Computed values

Q: What does rev-vdW-DF2//r²SCAN+rVV10 give for a full inhibitor layer of trimethoxy(phenyl)silane (bound by SiPh(OMe)3 + H* → SiC8H11O2* + CH4O) on amorphous Al2O3 with 7.2 OH per nm² (1.11 nm² cell, 2.7 molecules per nm²) (remark: r2SCAN+rVV10 missed its lab check on layers' densities and losses; one patch of a glass that a learned potential made; sensitive to the site; the full layer is bonded otherwise than a lone molecule; the slab has a lower form)?
A: The mean reaction energy per molecule is -0.73 eV and the reaction energy of putting back the most weakly held molecule is -0.54 eV.

Task: estimate the ωB97X-D3(BJ) result for gaseous GeFI3⁺ (doublet, cation of: fluorotriiodogermane).
Answer: lowest Hirshfeld spin population on one I atom -0.01 and highest Hirshfeld spin population on one I atom 0.50

Task: estimate the harmonic transition-state theory on optB88-vdW//rev-vdW-DF2 result for CH3CCH_ads → CH2CCH_ads + H_ads on silicon-terminated CoSi2(111) (remark: the same calculation in rev-vdW-DF2 missed its lab check on barriers).
Answer: log10 of the forward rate constant in s⁻¹ (200 °C) -1.3, log10 of the forward rate constant in s⁻¹ (300 °C) 1.1, log10 of the forward rate constant in s⁻¹ (400 °C) 2.9, log10 of the backward rate constant in s⁻¹ (300 °C, per site at unit coverages) 6.6 and log10 of the reaction probability per collision from the gas (300 °C) 0.0

Task: estimate the optB88-vdW//r²SCAN+rVV10 result for the reaction N-H* + MoCl5 → N-MoCl4* + HCl at a full inhibitor layer of benzotriazole (bound by benzotriazole + NH2* → C6H4N3* + NH3; 3.4 per nm²), less one molecule per cell, on a-Si3N4 slab terminated by NH2 (4.3 nm⁻²) and NH (4.3 nm⁻²) (1.16 nm² periodic slab model) (remark: not checked against measurements; from a constrained structure, not a true saddle; its edge-sharing tetrahedra may be unusually reactive; one patch of a glass that a learned potential made; the products lie above the transition state; the slab has a lower form).
Answer: transition-state energy (relative to the separated reactants) -0.96 eV and shift of the transition-state energy by the inhibitor (inhibited less uninhibited surface, each at its best site) 0.06 eV

Task: estimate the B2GP-PLYP-D3(BJ)//ωB97X-D3(BJ) result for the gas-phase ion-pair formation e⁻ + Si(SiH3)F2 → Si(SiH3)F⁺ + F⁻ + e⁻ (remark: not checked against measurements).
Answer: thermochemical threshold energy at 0 K 10.19 eV

Q: What does transition-state theory on rev-vdW-DF2//r²SCAN+rVV10 give for the reaction O-H* + Ru(tmm)(CO)3 → O-Ru(CO)3(tmm·H)* (Ru(tmm)(CO)3 = tricarbonyl(trimethylenemethane)ruthenium) at a full inhibitor layer of aniline (bound by aniline + OH* → C6H6N* + H2O; 4.2 per nm²) on Cu2O(100) with a bridging OH density of 5.6 nm⁻², as a model of the native oxide on Cu (surface cell area 1.43 nm², p = 10 Pa) (remark: not checked against measurements; from a constrained structure, not a true saddle; with estimated vibrations)?
A: The Arrhenius activation energy of the reaction from the adsorbed state (250 °C) is 4.25 eV, the log10 of the rate constant of the reaction from the adsorbed state in s⁻¹ (250 °C) is -28.0 and the log10 of the reaction probability per collision (250 °C) is -42.5.

Q: What does DLPNO-CCSD(T)/CBS//B3LYP-D4 plus ωB97M-V/SMD solvation give for water-induced Si–Ge bond scission in aqueous SiHF2-GeH3 (a molecular model of SiGe) (pure water, 3 explicit water molecules added, associative alternative to the lowest pathway identified) (remark: this method missed its lab check; ωB97M-V's barriers for Ge and SiGe are far above those from measured etch rates)?
A: The Gibbs energy barrier at 25 °C (largest rise from the reactants or any minimum reached first) is 79.1 kJ/mol.

Q: What does PBEsol on r²SCAN geometries give for Co migration by the vacancy mechanism in Nb (Im-3m) (on Nb's site, paired with a vacancy of Nb) (remark: the same calculation in r2SCAN missed its lab check on differences between solutes)?
A: The activation energy of diffusion with equilibrium vacancies is 4.15 eV and the activation energy of diffusion at a fixed vacancy concentration is 1.29 eV.

Q: What does PBE0-D3(BJ) give for the gas-phase reaction W(NtBu)2(NMe2)2 → W(NtBu)2H(NMe2) + MeN=CH2?
A: The magnitude of the transition state's imaginary frequency is 169 cm-1, the C-H distance in the transition state (breaking bond) is 1.923 Å, the W-N distance in the transition state (breaking bond) is 2.352 Å and the W-H distance in the transition state (forming bond) is 1.822 Å.

Task: estimate the LAK on r²SCAN geometries result for a Zn atom (bonded to 4 O; 3.75 Å from the defect) at an O vacancy holding one H (charge +1; as H on metal; the missing O was bonded to 2 Ga and 2 Zn; nearest metals Ga at 1.8 Å, Zn at 2.0 Å, Ga at 2.5 Å, Zn at 2.7 Å and Zn at 2.9 Å) in gallium zinc oxide (amorphous, 1 Ga per 1 Zn) (remark: such values missed their lab check; a learned potential made the glass).
Answer: quadrupole coupling C_Q of ⁶⁷Zn -21.1 MHz

Q: What does DFT (PBEsol) give for tetragonal (P42/nmc) Hf0.5Zr0.5O2 with La on 6.25% of the cation sites and compensating vacancies on 1.56% of the O sites (clamped to the polar phase's (111) plane at +3% biaxial strain, in its own lowest orientation, one quasi-random Hf15Zr15La2O63 cell) (remark: not checked against measurements; the tetragonal cell is distorted, and is tetragonal only on average)?
A: The theoretical band gap (counting any defect levels) is 3.9 eV.

Q: What does r²SCAN+rVV10 give for the reaction H* + H* → H2(g) (recombinative desorption) at an adatom and the nearest rest atom (Si-H and Ge-H) on otherwise clean Si(111)-2×2 with adatoms (1.54 nm² cell)?
A: The H-H distance at the transition state (a bond that the reaction forms) is 0.98 Å, the Si-H distance at the transition state (a bond that the reaction breaks) is 1.80 Å, the Ge-H distance at the transition state (a bond that the reaction breaks) is 1.88 Å and the lower bound on the transition state's imaginary frequency is 571 cm-1.

Task: estimate the rev-vdW-DF2//r²SCAN+rVV10 result for Si2Cl6 adsorbed on a full inhibitor layer of (dimethylamino)trimethylsilane (bound by SiMe3(NMe2) + H* → SiC3H9* + C2H7N; 2.8 per nm²) on amorphous SiO2 film surface with an areal OH density of 4.1/nm² (1.45 nm² periodic slab model) (remark: not checked against measurements; one patch of a glass that a learned potential made; the slab has a lower form).
Answer: molecular adsorption energy (negative if bound) -0.46 eV

Q: What does HSE06 on r²SCAN+rVV10 geometries give for Hf0.5Zr0.5O2 (polar orthorhombic, Pca2_1) co-doped with Ga on 6.25% and Sc on 6.25% of cation sites, with charge-compensating vacancies on 3.12% of the O sublattice (stress-free, Hf14Zr14Ga2Sc2O62 SQS supercell, one configuration) (remark: not checked against measurements; a more distorted form of the stress-free polar phase is lower)?
A: The theoretical band gap (counting any defect levels) is 5.3 eV.

Q: What does rev-vdW-DF2//r²SCAN+rVV10 give for the etch step (*Si)2(*SiBr)SiBr + Br2(g) → (*Si)2SiBr2 + *SiBr2 (Br2 breaking the Si-Si dimer bond) on Si(100)-(2×1), with one Br on each dimer atom (1.18 nm² cell) (remark: not checked against measurements)?
A: The adsorption energy before reaction (negative if bound) is -0.23 eV.

Q: What does r²SCAN+rVV10 give for Zn/O co-substituted wurtzite Al0.67Sc0.33N (8.33% of cation sites Zn, 8.33% of anion sites O) (stress-free, Al28Sc16Zn4N44O4 SQS supercell, one configuration) (remark: not checked against measurements)?
A: The lattice constant a is 3.284 Å and the lattice constant c is 4.945 Å.